SrTiTeO6 (P312); r2SCAN; G 47 GPa; tensile modulus 123 GPa
CsY2F7 (Cmmm); r2SCAN; average volume per atom 16.4 Å^3/atom